crystal & symmetry & case & theory & result \\
\hline
Ba1 Ga3 Mg1 & I4̄m2, No. 119 & - & HSEsol & density of states within about 0.4 eV of the Fermi level 0.289 states/eV per atom \\
Cu3P & P63cm & Sb substituting for P, 1 in 6 & DFT-PBEsol & density of states within about 0.4 eV of the Fermi level 0.187 states/eV per atom \\
C7 Mo2 Ti5 & R3̄m, No. 166 & vanadium at the Ti position (site 1 of 3), with 6.67% vanadium & DFT-PBEsol & density of states within about 0.4 eV of the Fermi level 0.286 states/eV per atom \\
N3 Ta3 V1 & Fmm2, No. 42 & - & DFT-r2SCAN & density of states within about 0.4 eV of the Fermi level 0.455 states/eV per atom; energy of mixing from V4N3 and Ta4N3 in the I4/mmm structure 1.984 meV/atom \\
Pd1 Pt1 Sn1 & P6̄2m, No. 189 & Al_Sn (next to 6 Pd and 3 Pt), 1/9 substitution & HSE12s & density of states within about 0.4 eV of the Fermi level 0.209 states/eV per atom \\
Cu3 Ga2 Pd3 & Pmmm, No. 47 & neutral V_Cu (next to 4 Cu, 4 Ga and 4 Pd), 32 atoms/cell & optB88-vdW & density of states within about 0.4 eV of the Fermi level 0.289 states/eV per atom \\
Mo1 Pd6 Zn1 & P4/mmm, No. 123 & neutral Zn_Mo, 32 atoms/cell & GAM & density of states within about 0.4 eV of the Fermi level 0.698 states/eV per atom \\
Hf1 Nb2 S8 Ta1 & C2/m, No. 12 & - & rev-vdW-DF2 & density of states within about 0.4 eV of the Fermi level 0.376 states/eV per atom \\